Calculated properties

crystal  symmetry  case  method  result
NSc$_2$Sn  P6$_3$/mmc  (10$\bar{1}$1) surface  r2SCAN+rVV10  surface energy γ 1.56 J m⁻²
SbSc$_4$Te$_4$  C2/m  -  r²SCAN  ΔE$_f$ -1.37 eV atom⁻¹
Mg$_2$P$_2$Zn  P3m1  -  r²SCAN  calculated minimum direct band gap 1.89 eV
CaH$_6$IrNa  F$\bar{4}$3m  -  r²SCAN  shear modulus 32 GPa; Young's modulus E 79 GPa